Calculated properties

1. Nb3K2SbO11 (P-1): r2SCAN crystal density 5.12 g/cm³, cohesion energy 5.76 eV per atom
2. AuTaSbS5 (P-1): r2SCAN+rVV10 crystal density 6.09 g/cm³, decomposition energy (negative if stable) 86 meV per atom, cohesion energy 4.30 eV per atom
3. SnCr2Se5 (Cmc21): r2SCAN+U+rVV10 crystal density 5.62 g/cm³, decomposition energy (negative if stable) 8 meV per atom
4. GaFeMnLaGe (Imm2): r2SCAN crystal density 6.79 g/cm³, decomposition energy (negative if stable) 119 meV per atom, cohesion energy 4.16 eV per atom, electronic density of states at the Fermi level N(EF) 0.41 per eV per atom
5. Au2PtO5 (C2/m): r2SCAN crystal density 9.07 g/cm³, decomposition energy (negative if stable) 54 meV per atom, cohesion energy 3.61 eV per atom, electronic density of states at the Fermi level N(EF) 0.20 per eV per atom
6. Ti3Cu2TlRb3Se8 (R-3m): r2SCAN crystal density 5.45 g/cm³, decomposition energy (negative if stable) 133 meV per atom, cohesion energy 3.78 eV per atom, electronic density of states at the Fermi level N(EF) 0.28 per eV per atom
7. Fe32AsSe8S23 (Cmm2): r2SCAN crystal density 4.14 g/cm³, electronic density of states at the Fermi level N(EF) 0.20 per eV per atom
8. KCl4F5 (I4/m): r2SCAN crystal density 2.17 g/cm³, cohesion energy 2.00 eV per atom
9. K3TmP2O8 (P21/m): r2SCAN crystal density 4.15 g/cm³, decomposition energy (negative if stable) -38 meV per atom
10. vanadium trifluoride (R-3c): r2SCAN+U crystal density 3.56 g/cm³, decomposition energy (negative if stable) -127 meV per atom [expt.: density = 3360 kg/m³, or 3.36 g/cm³ (rhombohedral)]
11. SnSc2O5 (P-1), spin-restricted: r2SCAN crystal density 5.00 g/cm³, cohesion energy 6.21 eV per atom
12. HfNi3O5 (P21/c): r2SCAN+U crystal density 7.55 g/cm³, decomposition energy (negative if stable) 54 meV per atom
13. Mg2VO4 (P4122): r2SCAN crystal density 3.70 g/cm³, decomposition energy (negative if stable) 22 meV per atom, cohesion energy 5.62 eV per atom [expt.: Mg2VO4 (spinel, Fd-3m): density = 3.66 g/cm³ (X-ray density)]
14. β-gallia, spin-restricted: r2SCAN+rVV10 crystal density 5.98 g/cm³, cohesion energy 5.07 eV per atom [expt.: Ga2O3 (C2/m): cohesive energy = 4.94 eV per atom (heats of formation); Ga2O3 (β, C2/m): density = 5.9 g/cm³]
15. CaAs2Se4 (P41212): r2SCAN crystal density 4.10 g/cm³, decomposition energy (negative if stable) 86 meV per atom, cohesion energy 3.24 eV per atom
16. Mo7B2 (P4/mbm): r2SCAN crystal density 9.27 g/cm³, decomposition energy (negative if stable) 312 meV per atom, cohesion energy 5.68 eV per atom, electronic density of states at the Fermi level N(EF) 0.90 per eV per atom